First-principles data

methylated amorphous SiO2 (a model of SiOCH), with 2.8 Si-CH3 and 1.4 OH per nm², reaction O-H* + RuCpEt(CO)2 → O-Ru(C5H5)(CO)2* + C2H6 (RuCpEt(CO)2 = dicarbonyl(cyclopentadienyl)(ethyl)ruthenium), 1.45 nm² cell
functional: r2SCAN+rVV10
remark: one patch of a glass that a learned potential made; the slab may have a lower form
H-C distance at the transition state (a bond that the reaction forms): 1.22 Å
Ru-O distance at the transition state (a bond that the reaction forms): 2.93 Å
O-H distance at the transition state (a bond that the reaction breaks): 1.61 Å
Ru-C distance at the transition state (a bond that the reaction breaks): 2.43 Å
lower bound on the transition state's imaginary frequency: 250 cm-1